PBEsol run on Ba4LaO5 in I4, N substituting for O (next to 5 Ba and 1 La), 1 in 15 finished: density of states within about 0.4 eV of the Fermi level = 0.181 states/eV per atom
LDA run on Y2SnC in R-3m, (11-20) surface, 7.2 Å film (remark: doubtful) finished: density of states within about 0.2 eV of the Fermi level = 0.393 states/eV per atom
HSEsol run on Ni3Pt in I4/mmm, (100) face, 7.2 Å film (remark: doubtful: the cells may be in different spin or electronic states, so their differences needn't come from the stated change) finished: density of states within about 0.2 eV of the Fermi level = 0.289 states/eV per atom, spin polarisation near the Fermi level = -33.16 %, largest spin moment on one atom = 1.308 μB
SOGGA run on AuNiY in P21/c, Ag on the Au site, 1 in 8 finished: density of states within about 0.4 eV of the Fermi level = 0.674 states/eV per atom
r²SCAN run on Al4Pd5Pt7 in Amm2 finished: density of states within about 0.4 eV of the Fermi level = 0.545 states/eV per atom
optB88-vdW run on HgSe2Zn in I-42d, In on the Hg site, 1 in 10 (remark: doubtful: it includes the strain energy of another functional's geometry) finished: substitution energy = -0.48 eV
r²SCAN run on AlAuCuInTe4 in C2 finished: volume = 30.1 Å³/atom
r²SCAN run on Ti3Pt2NiSi3 in Imm2, neutral Si vacancy (next to 2 Ni, 2 Pt and 6 Ti), 36-atom cell finished: calculated gap between filled and empty levels = 0.000 eV
LDA run on La3RhSe2, film, in (001) orientation,, about 9 Å thick (on the ordered crystal's own axes), with Te for the outermost Se finished: work function = 3.79 eV
r²SCAN run on AgCdInSe3 in Cm, Au on the Cd site, 1 in 6 finished: lattice constant a = 14.32 Å, lattice constant b = 4.225 Å, lattice constant c = 6.203 Å, mean distance from the doped site to its 4 nearest neighbours = 2.666 Å, change in volume per atom = -0.723 %
PBEsol run on Al3GaInSb5 in Cm, (010) face, 4.4 Å film finished: ionization energy = 5.04 eV
vdW-DF-C09 run on Cd3S5SeZn3 in P1, Al on the Zn site (site 1 of 3), 1 in 6 (remark: doubtful: it includes the strain energy of another functional's geometry) finished: substitution energy = 0.61 eV